Relaxed structures from a DFT study of a free-standing (101) film of 6 cation layers cut from tetragonal (P42/nmc) Hf0.5Zr0.5O2; indexed on a 3.6 × 3.6 × 5.2 Å cell, Hf and Zr in alternate planes, bare, doped with 1 N for O and 1 F for O per 45 Å² cell

They can include metastable forms, forms that only their symmetry keeps from distorting, and reference structures, such as a clean host or a free molecule. Many lattices were held, and may come from another functional. Learned potentials proposed many of the starting structures, and made any amorphous part.

A film (1 F, 12 Hf, 1 N, 46 O and 12 Zr atoms), relaxed in r2SCAN+rVV10:
72
Lattice="7.1594 0 0 3.5797 6.2971 0 0 0 31" pbc="T T F"
O 10.208 6.056 6.993
O 5.371 4.035 7.287
O 3.494 0.115 7.446
O 9.084 3.473 7.426
Hf 7.212 4.285 8.007
Zr 5.432 0.916 8.061
O 7.124 2.134 8.089
Hf 3.634 4.52 8.12
Zr 1.958 1.469 8.194
O 3.834 2.32 8.738
O 8.869 5.461 9.111
O 4.864 6.016 9.141
O 6.718 4.044 9.962
O 5.66 1.443 10.303
O 1.804 2.067 10.254
O 3.55 4.308 10.42
Hf 3.837 2.303 10.796
Zr 5.43 5.395 11.01
O 3.581 0.198 11.108
Zr 9.147 5.671 11.143
Hf 7.231 2.465 11.252
O 0.238 0.308 11.749
O 5.342 3.426 12.013
O 8.462 3.977 12.122
F 3.12 2.038 12.852
O 5.356 0.087 13.251
O 5.626 5.785 13.337
O 7.147 2.296 13.422
O 3.566 4.424 13.947
Hf 0.182 0.279 13.958
Zr 8.965 3.448 14.083
Zr 5.541 3.685 14.113
Hf 3.658 0.41 14.283
O 7.392 4.609 14.71
O 1.859 1.525 14.955
O 4.828 2.021 15.022
O 6.711 0.041 15.868
O 5.36 4.464 16.157
O 9.176 3.834 16.285
O 3.578 0.278 16.363
Zr 5.418 1.41 17.026
O 7.154 2.491 16.973
Hf 7.325 4.582 16.954
Zr 2.026 1.736 17.096
Hf 3.655 4.775 17.234
N 3.838 2.629 17.679
O 8.926 5.782 18.013
O 1.345 0.017 18.082
O 6.716 4.348 18.902
O 1.769 2.413 19.21
O 5.694 1.756 19.315
O 3.558 4.659 19.421
Hf 3.802 2.612 19.796
Zr 5.49 5.687 19.986
O 3.614 0.496 20.067
Zr 9.161 6.015 20.099
Hf 7.254 2.8 20.207
O 7.453 0.618 20.73
O 5.357 3.78 20.988
O 8.439 4.351 21.106
O 3.115 2.473 21.82
O 5.419 0.388 22.23
O 5.665 6.029 22.233
O 7.132 2.606 22.336
Hf 7.472 0.6 22.8
Zr 8.928 3.735 23.018
Hf 3.658 0.988 23.059
Zr 5.562 3.943 23.053
O 3.562 4.9 23.395
O 7.325 4.803 23.807
O 1.769 1.744 23.897
O 4.79 2.357 24.007
